{"formula": "NaCu4S4", "sg": "P-3m1", "xc": "PBEsol", "V/N [Å³ per atom]": 16.4}